| Crystal | Space group | System | Theory | Remark | Result |
|---|---|---|---|---|---|
| W3Ni | Pm-3m | (111) surface, 11.2 Å film | PET-OMat-S (machine-learned potential) | - | surface energy 2.7 J/m² |
| BiSb3 | R3m | Ge substituting for Sb (next to 6 Sb), 1 in 21 | PBE | doubtful: it includes the strain energy of another functional's geometry | substitution energy 0.3 eV |
| In3AsSb2 | Imm2 | (0 1 0) surface plane, 13.5 Å thick film | MACE-MPA-0 (machine-learned potential) | - | surface energy 0.4 J/m² |
| PdPt | P4/nmm | (100) surface, 4.1 Å film | LDA | - | mean distance to the nearest neighbour 2.619 Å; distance between the film's outermost nuclei 2.646 Å; shortest distance between two atoms 2.528 Å |